Calculated properties

KBiSTe [Cm]
functional: DFT (LDA)
total energy with respect to the R3m configuration with 33% unlike-atom pairs: 102.2 meV per atom